First-principles data

With r²SCAN0 with 50% exact exchange, we obtain for LuInSe₂ [No. 166] (share: 50) a band gap by r2SCAN0 with 50% exact exchange of 2.72 eV.